* niobium (Im-3m, no. 229), one fluorine atom captured by a single vacancy, F in 5-fold Nb coordination: r2SCAN (remark: not checked against measurements) interstitial F–vacancy binding energy without zero-point correction (positive = attractive) 1.63 eV, interstitial F–vacancy binding energy including zero-point energy (positive = attractive) 1.64 eV